First-principles data

Formula & Symmetry & System & Method & Average volume per atom [Å3/atom] \\
\hline
InGa3PAs3 & R3m & +3% uniaxial strain along [1-100] & r2SCAN+rVV10 & 23.6 \\
orthorhombic MgHg2ZnTe4 & No. 25 & - & PBEsol & 32.4 \\
tetragonal Sc3RuAl2 & No. 123 & - & mBEEF & 18.2 \\
tetragonal AgPbSeF & No. 129 & - & PBEsol & 19.6 \\